Computed values

Within r2SCAN on a learned potential's paths, migration of the lithium vacancy in ordered LiTa0.5Nb0.5O3 [R3, no. 146] (ion charge: 1, path: the easiest that leads in all three directions) is found to have an energy barrier for 3D migration of 1.32 eV.
A complex of a cadmium-on-gallium substitution and a phosphorus-on-nitrogen substitution (CdGa–PN) in wurtzite GaN [P63mc, no. 186] was studied in r2SCAN (remark: Cd_Ga–P_N can rearrange into a lower defect), where its minimum energy found with respect to the nearest pair for charge -1 and defect–defect distance 3.23 Å equals -0.54 eV, its minimum energy found with respect to the nearest pair for charge -1 and defect–defect distance 3.73 Å equals -0.33 eV, its minimum energy found with respect to the nearest pair for charge -1 and defect–defect distance 3.74 Å equals -0.27 eV and its minimum energy found with respect to the nearest pair for charge -1 and defect–defect distance 4.54 Å equals -0.13 eV.
A complex of an oxygen self-interstitial and an oxygen self-interstitial (O_{i}–O_{i}) in ordered Hf0.5Zr0.5O2 [Pc, no. 7] (compositionally ordered alloy) was studied in HSE06 (remark: O_i–O_i(-4) may not be converged), where its pair binding energy (positive if bound) for (O_{i}-O_{i})^-4 from O_{i}^-2 + O_{i}^-2 equals 0.63 eV.
An aluminum-on-germanium substitution (AlGe) in Ag2HgGeS4 [Pc, no. 7] was studied in r2SCAN with HSE06 band edges, where its ε(0/-1) − Ev equals 0.06 eV and its Ec − ε(0/-1) equals 1.48 eV.
Within r2SCAN with HSE06 band edges, Sn on In's site in Ba2InGaO5 [Imma] (in the growth that favours it most) is found to have a ΔHf (EF = E_VBM + Eg/2) of -0.47 eV.
Within r2SCAN with HSE06 band edges, the hydrogen interstitial (H_{i}) in BaBiSbO6 [P-31c, no. 163] (atomic chemical potentials pinned by the products of host decomposition) (remark: further charges may be stable) is found to have a ΔHf (EF = E_VBM + Eg/2) of 0.02 eV.
Within HSE06, Sn on In's site next to a vacancy of In in bixbyite In2O3 [Ia-3] (remark: the host may rearrange around Sn_In–v_In(+2); the host may rearrange around Sn_In–v_In(+1)) is found to have an ε(+2/+1) − Ev of 0.58 eV and an Ec − ε(+2/+1) of 2.02 eV.
The hydrogen interstitial (H_{i}) in orthorhombic Cs2SO4 (growth conditions most conducive to defect formation) was studied in r2SCAN with HSE06 band edges, where its formation energy at the VBM for charge state +1 equals -1.62 eV, its formation energy at the VBM for charge state 0 equals 3.36 eV and its formation energy at the VBM for charge state -1 equals 6.46 eV.
Within r2SCAN, the Y3ZnN(210) surface [Pm-3m, no. 221] (terminated by a half layer of YZn, with Y2N beneath) is found to have a half the trace of the surface stress tensor (tensile positive) of 1.3 N/m.
Within HSE06, argon hopping between interstitial positions in zincblende ZnS (q=0) (remark: The lowest form's or the saddle's largest moves, in the smaller cell and then in HSE06, add up to over 0.8 Å, so HSE06's value is less sure) is found to have an energy barrier for three-dimensional migration of 0.07 eV.
Within HSE06, a complex of a lithium-on-gallium substitution and a missing oxygen atom (LiGa–VO) in monoclinic Ga2O3 is found to have a pair binding energy (positive if bound) for Fermi level at the host's own trapped hole's level of 0.34 eV, a pair binding energy (positive if bound) for EF at midgap of 2.52 eV, a pair binding energy (positive if bound) for EF at the CBM of 0.90 eV and a pair binding energy (positive if bound) for neutral pair from neutral constituents of 5.07 eV.
the ordered CuIn0.5Ga0.5Se2(102) surface [I-4, no. 82] (Se-terminated, with Cu2InGaSe2 beneath, from the bulk band edges) was studied in HSE06, where its CBM depth below vacuum equals 4.56 eV.
Within r2SCAN, the Hf2N2S(0001) surface [P-3m1, no. 164] (terminated by a half layer of S, with Hf beneath) is found to have a calculated band gap energy at the crystal face of 1.20 eV.
Within HSE06, a complex of a magnesium-on-zirconium substitution and a strontium-on-zirconium substitution (MgZr–SrZr) in monoclinic ZrO2 [P21/c, no. 14] (remark: the host may rearrange around Mg_Zr–Sr_Zr(0)) is found to have a metastable ε(0/-1) − Ev of 1.16 eV and a metastable Ec − ε(0/-1) of 4.05 eV.
Within r2SCAN+rVV10 with HSE06 band edges, S vacancy in 2H-MoS2 [P63/mmc] is found to have an ε(0/-1) − Ev of 0.96 eV and an Ec − ε(0/-1) of 0.51 eV.
A missing arsenic atom (VAs) in ordered BeSnAs1.5P0.5 [C2, no. 5] (Wyckoff position 2a (0, 0.8, 0)) was studied in r2SCAN with HSE06 band edges, where its ε(+1/0) − Ev equals 0.57 eV, its Ec − ε(+1/0) equals 0.80 eV, its ε(0/-1) − Ev equals 0.88 eV and its Ec − ε(0/-1) equals 0.48 eV.
An isolated Cr solute atom in SrRh2Ga2 [Fddd, no. 70] was studied in r2SCAN (remark: it replaces Ga; with a chemical potential of -1.39 eV for the replaced atom), where its E_sol relative to the pure solute element equals 1.18 eV.
The (11-20) surface of MgCd4Se5 [R3m] (ending in MgCd4Se5 over MgCd4Se5) was studied in r2SCAN+rVV10, where its half the trace of the surface stress tensor (tensile positive) equals 0.3 N/m.
Within r2SCAN with HSE06 band edges, F on S's site in Th2S5 [Pbcn] (site 4c at 0 0.75 0.25, in the growth that favours it most) (remark: further charges may be stable) is found to have a formation energy at the VBM for charge state +1 of 0.19 eV and a formation energy at the VBM for charge state -1 of 4.40 eV.
The (010) surface of CsHg [P-1] (ending in Cs over Hg) was studied in r2SCAN, where its vacuum work function equals 1.91 eV.
A sulfur-on-fluorine substitution (SF) in Ba2ZnF6 [I4/mmm, no. 139] (on the 4c site with fractional coordinates (0, 0.5, 0)) was studied in r2SCAN with HSE06 band edges (remark: further charges may be stable), where its ε(+2/+1) − Ev equals 0.97 eV, its Ec − ε(+2/+1) equals 6.36 eV, its ε(+1/0) − Ev equals 2.12 eV, its Ec − ε(+1/0) equals 5.21 eV, its ε(0/-1) − Ev equals 2.55 eV and its Ec − ε(0/-1) equals 4.78 eV.
Within r2SCAN, the La–Mg antisite pair in La4MgIr [F-43m, no. 216] (charge: 0) is found to have a swap energy ΔE_swap for two nearby atoms of 0.79 eV.
The (11-1) surface of Ga3AlN4 [Cm] (ending in GaAlN2 over Ga2N2, from the bulk band edges) was studied in r2SCAN, where its E_vac − E_VBM equals 5.98 eV.
Within r2SCAN, hole self-trapping in ordered Mg0.125Zn0.875O [Cm, no. 8] (remark: no self-trapped carrier was found) is found to have a self-trapping energy of 0.00 eV.